First-principles data

r2SCAN gives Zn$_{2}$GeSiAs$_{4}$ (I-42m) (temp. 300 K) a lattice thermal conductivity (a) of 25 W/(m K), a lattice thermal conductivity (b) of 25 W/(m K) and a lattice thermal conductivity (c) of 19 W/(m K).
r2SCAN gives TeO3 (Pnna) (at 300 K) a lattice thermal conductivity (a) of 26 W/(m K), a lattice thermal conductivity (b) of 19 W/(m K) and a lattice thermal conductivity (c) of 21 W/(m K).